Calculated properties

ωB97M-V//ωB97X-D3(BJ) gives the gas-phase dissociation FeMe⁻ → Fe⁻ + CH3 (remark: not checked against measurements) a fragmentation energy at 0 K of 2.47 eV.